Computed values

Within r2SCAN meta-GGA, Au2Ca5N4 (space group P4/ncc, No. 130) is found to have a shortest Au–N bond length of 2.08 Å and a shortest Ca–N bond length of 2.36 Å.